First-principles data

r²SCAN ΔSCF run on rutile titanium dioxide in P42/mnm, tetragonal, substitutional palladium impurity at the titanium site, charge 0, atom: O with 2 Ti at 1.94 to 1.97 Å and 1 Pd at 1.99 Å, 2.0 Å from the defect (remark: such values missed their lab check) finished: ΔBE(O 1s) vs. defect-free bulk = 0.16 eV, initial-state contribution to the O 1s core-level shift relative to the perfect crystal = 0.39 eV, screening contribution to the O 1s binding-energy shift with respect to the pristine crystal = -0.23 eV
HSE06 ΔSCF on r²SCAN geometries run on amorphous oxide of In and Ga in the atomic ratio 3:1, O atom (neighbours Ga at 1.86 Å (which has 4 O), In at 2.07 Å (6 O), In at 2.09 Å (6 O); 2.92 Å from the defect) at an O vacancy (charge +2; the missing O was bonded to 4 In; nearest metals In at 2.5 Å, In at 2.6 Å, In at 2.7 Å, In at 2.8 Å and Ga at 2.9 Å) (remark: not checked against measurements; a learned potential made the glass; without the cell's charged background, about 0.2 eV higher per unit of positive charge) finished: O 1s core-level binding energy shift relative to the O average in the defect-free film = -0.10 eV
PBEsol ΔSCF on r²SCAN+rVV10 geometries run on α-cristobalite SiO2(101) with 4.9 single silanols per nm², O atom (in CH5O3Si; bonded to O and Si) of the adsorbed product of the step O-SiH2Me* + O3 → O-SiHMe(OOOH)* (earlier: SiH3Me binds at O-H and loses H as H2), coverage 0.61 per nm² (remark: not checked against measurements; the product may have lower forms) finished: chemical shift ΔEb of the oxygen 1s binding energy relative to oxygen bonded to oxygen in O3 vapour = -3.19 eV
HSE06 ΔSCF run on orthorhombic Hf0.5Zr0.5O2(100)/amorphous SiO2 stack, O atom (bonded to 1 H at 0.96 Å, 2 Hf at 2.21 to 2.37 Å and 1 Zr at 2.29 Å; bonded to the added H; 4.5 Å into the orthorhombic Hf0.5Zr0.5O2 from the interface) at interstitial H (charge +1; 3.9 Å into the orthorhombic Hf0.5Zr0.5O2 from the interface) in a stack (remark: atoms' shifts narrowly missed their lab check; one small model of the interface; the alloy is an ordered stand-in) finished: ΔEB(O 1s) relative to the mean defect-free o-Hf0.5Zr0.5O2 line = 2.36 eV